First-principles data

formula & symmetry & functional & remark & E_f [eV per atom] \\
\hline
MnNi₆Ga & P6̄m2 & optB88-vdW & doubtful: it includes the strain energy of another functional's geometry & -0.14 \\